DFT results

a 2-atom Pd cluster on bare NiAl(110) (lowest form found, unreacted with the surface) was studied in r²SCAN+rVV10 (remark: this method missed its lab check), where its −E_form per atom of the adsorbed cluster, relative to isolated adatoms (positive = stable) equals 0.05 eV, its adatom detachment energy (one atom, final state an isolated adatom) equals 0.10 eV and its binding energy per atom relative to free atoms (positive = bound) equals 4.26 eV.